Simulation summary

amorphous HfO2 with 6.7 OH per nm², reaction C2H5S* + H2O → EtSH + OH* at a full inhibitor layer of ethanethiol (bound by EtSH + OH* → C2H5S* + H2O; 3.3 per nm²), 1.19 nm² cell, gas at 10 Pa by transition-state theory on optB88-vdW//r²SCAN+rVV10 (remark: r2SCAN+rVV10 missed its lab check on layers' densities and losses; one patch of a glass that a learned potential made; the reference surface relaxed to a lower form; the saddle may be that of another motion) → log10(net TOF / s⁻¹) at 150 °C, without competing reactions -0.4, log10(net TOF / s⁻¹) at 250 °C, without competing reactions -0.3, log10(net TOF / s⁻¹) at 350 °C, without competing reactions -0.2, log10(net TOF / s⁻¹) at 450 °C, without competing reactions -0.2
bare tungsten(110), reaction AlCl3 → AlCl2* + Cl* at a full inhibitor layer of butanethiol (bound by BuSH → C4H9S* + ½ H2; 6.1 per nm²), 1.48 nm² cell by r²SCAN+rVV10 (remark: not checked against measurements; the inhibitors move aside, over an unknown barrier; the top may be a constrained point on the way into the layer) → transition-state energy relative to the separated reactants 2.37 eV
methylated amorphous SiO2 (a model of SiOCH), with 2.8 Si-CH3 and 1.4 OH per nm², reaction [C9H17N2]* + Ru(tmm)(CO)3 → [C9H17N2]Ru(tmm)(CO)2* + CO (Ru(tmm)(CO)3 = tricarbonyl(trimethylenemethane)ruthenium) at a full inhibitor layer of 1,3-diisopropylimidazol-2-ylidene (bound by IiPr + H* → C9H17N2*; 0.7 per nm²), 1.45 nm² cell by HSE06-D3(BJ)//r²SCAN+rVV10 (remark: not checked against measurements; a product has no bond to the surface, and might desorb; one patch of a glass that a learned potential made; the slab may have a lower form) → reaction energy before product desorption, relative to the separated reactants 1.67 eV
NH/TiN(111) (1 ML, adsorbed at the next-layer N sites), reaction Mo(CO)6 → Mo(CO)5* + CO, 0.93 nm² cell by optB88-vdW//r²SCAN+rVV10 (remark: not checked against measurements) → reaction energy before product desorption, relative to the separated reactants 0.28 eV, reaction energy to the fully separated products, referenced to the separated reactants 0.54 eV, byproduct desorption energy, E_des 0.26 eV